Simulation summary

Na3MnSiO4(CO3) (P21/m) | r2SCAN+U | atomic volume 11.6 A^3/atom
Ba2MoO5 (P1) | r2SCAN meta-GGA | atomic volume 19.4 A^3/atom